Computed values

crystal & system & method & C-S distance at the transition state (a bond that the reaction breaks) [Å] & lower bound on the transition state's imaginary frequency [cm-1] \\
\hline
Cu(111) (clean surface) & reaction PhSH → SH* + C6H5* (PhSH = benzenethiol), simulation cell cross-section 0.88 nm² & r2SCAN+rVV10 & 2.17 & 318 \\